HCl adsorbed on GaN(0001), with H on three in four of the top Ga atoms, coverage 0.95 per nm², reacted: split into Cl (on Ga) and H2 (with H from the surface, unbound), 1 Cl-H bond opened by ωB97M-V//r2SCAN+rVV10 (remark: not checked against measurements; the slab has an unscreened polarization field; other products may be lower) → adsorption energy of the reacted state relative to the gas-phase molecule (negative if exothermic) -1.45 eV
amorphous InGaZnO4 with a surface OH density of 6.9 nm⁻², Ga atom (in CH3Ga; bonded to C, and to 3 O of the surface) of the adsorbed product of the step O-H* + O-GaMe2* → (O)2GaMe* + CH4 (earlier: GaMe3 binds at O-H and loses Me as CH4), coverage = 0.86/nm2 by HSE06 ΔSCF on r2SCAN+rVV10 geometries (remark: not checked against measurements; one small patch, and a learned potential made the glass; the surface is metastable, as it has a lower form; the product may have lower forms) → Ga 2p3/2 core-level shift (CLS) from gallium coordinated to 3 C in an isolated GaMe3 molecule -0.99 eV
dissociation of adsorbed SiH2Cl2 into SiHCl2* and H* on Si-terminated C54 TiSi2(111) by harmonic transition-state theory on rev-vdW-DF2 (remark: this method missed its lab check on barriers; no saddle, as the path falls straight to the products) → log10 k_fwd (s⁻¹) at 200 °C 12.7, log10 k_fwd (s⁻¹) at 300 °C 12.7, log10 k_fwd (s⁻¹) at 400 °C 12.6, log₁₀(k_−1/s⁻¹), reverse step, per site with θ = 1 for each reacting adsorbate, T = 300 °C 8.4, log10 γ at 300 °C, γ = reaction probability per gas-surface collision -0.1
the reaction Zr(CH3)Cp2* → Zr(CH3)(Cp)* + (Cp)* on Si-terminated ZrSi2(021) (axes c < a < b) by harmonic transition-state theory on r2SCAN+rVV10//rev-vdW-DF2 (remark: the same calculation in rev-vdW-DF2 missed its lab check on barriers; DFT didn't follow the whole path; further bonds break past the saddle) → log10 k_fwd (s⁻¹) at 200 °C 5.4, log10 k_fwd (s⁻¹) at 300 °C 6.9, log10 k_fwd (s⁻¹) at 400 °C 7.9, log₁₀(k_−1/s⁻¹), reverse step, per site with θ = 1 for each reacting adsorbate, T = 300 °C 4.4
Si0.5Ge0.5(100), with OH on each dimer's Si and H on its Ge, on alternate sides of the row, etch step (*Ge)2(*GeH)Si(OH) + HCl(g) → (*Ge)2(*GeH)SiCl + H2O(g) (HCl replacing OH), at the Si that starts bonded to O at 1.66, Ge at 2.39, Ge at 2.39 and Ge at 2.46 Å, whose 1.66 Å bond breaks, 1.22 nm² cell by r2SCAN+rVV10 (remark: one random arrangement of the alloy) → Δμ_z per cell (TS − initial surface, z pointing out of the surface) -0.11 e Å, Hirshfeld atomic charge q(Si) of the reacting atom at the TS 0.16 e, Hirshfeld atomic charge q(O) of the reacting atom at the TS -0.14 e, Hirshfeld atomic charge q(Cl) of the reacting atom at the TS -0.23 e, Hirshfeld atomic charge q(H) of the reacting atom at the TS 0.15 e, change in supercell dipole along the outward surface normal, from the pre-reaction surface to the post-reaction surface free of gaseous products -0.12 e Å
a 5-layer stack of WSe2 in AbA CaC BcB CbC BcB stacking, sites lettered from the bottom, anions in capitals by LDA (remark: not checked against measurements) → valence band edge referenced to the upper vacuum level -5.029 eV, vacuum-aligned CBM (top-side vacuum reference) -4.098 eV
electron ionization of gaseous Co(SiH3)(CO)4 with neutral loss of Co(CO)4 to leave SiH3⁺ and 2 free electrons by ωB97M-V//ωB97X-D3(BJ) (remark: not checked against measurements; the double hybrid and the other functionals disagree) → 0 K thermochemical threshold energy 10.28 eV
gas-phase dissociative ionization e⁻ + Cu(NEt2) → Cu + NEt2⁺ (rearranged) + 2 e⁻ by B2GP-PLYP-D3(BJ)//ωB97X-D3(BJ) (remark: not checked against measurements) → 0 K thermochemical threshold energy 7.09 eV